Simulation summary

triclinic Sn₃Ga₁₆Zn₅SbAs₂₃ in P1, No. 1, (012) surface; r2SCAN meta-GGA; surface energy: 0.79 J/m2
hexagonal SnTi₃₆Si₁₇N₁₈ in P6̄m2, No. 187; DFT (PBEsol); bulk modulus: 193 GPa
monoclinic Ti₂NiS₄ in C2/m, No. 12, (103) surface; r2SCAN meta-GGA; adsorption energy of whole H2 in r2SCAN: -0.06 eV
cubic BiK₃Te₃ in P2₁3, No. 198; r2SCAN+rVV10; formation energy: -0.95 eV/atom
Li4Hg29Mn2Se32 in Cmm2, (110) surface; r2SCAN+rVV10; surface energy: 0.33 J/m2
orthorhombic zirconium nickel stannide (ZrNiSn) in Pnma, No. 62, (112) surface; r2SCAN meta-GGA; work function: 4.29 eV
rhombohedral TlAl₃B₄O₁₂ in R32, No. 155, (101̄1) surface; r2SCAN+rVV10; semilocal ionisation energy: 8.01 eV; semilocal electron affinity: 5.90 eV
Heusler Ru2TiGa in Fm-3m; r2SCAN meta-GGA; net magnetic moment: 0.00 μB/atom
monoclinic HgPdMn in Cc, No. 9; r2SCAN meta-GGA; volume: 16.9 Å³/atom
cubic silicon(IV) selenide (SiSe₂) in I4̄3m, No. 217, aluminum at the silicon position (AlSi); the study of a defect (r2SCAN, against HSE06's band edges, with one trapped carrier's self-interaction removed); defect's formation energy in mid-gap, under the growth that favours it: -0.22 eV
trigonal Pt₁₇HgS₃₆ in P3̄m1, No. 164; HSE06+D3 (remark: the magnetic order is undecided); net magnetic moment: 0.03 μB/atom
Ge3Te2O12 in P21/c; HSEsol; volume: 13.2 Å³/atom
La3GdW6O23F in P1; HSE06 hybrid DFT; calculated least direct gap: 1.79 eV
tetragonal HfTe in I4₁md, No. 109; r2SCAN+rVV10; volume: 23.2 Å³/atom
orthorhombic Cd₄SeS₃ in Pmn2₁, No. 31; HSE06 hybrid DFT; calculated least direct gap: 2.01 eV; calculated band gap with spin-orbit coupling: 1.95 eV
orthorhombic Zn₃K₂Te₄ in Ibam, No. 72; r2SCAN+rVV10; calculated band gap: 2.00 eV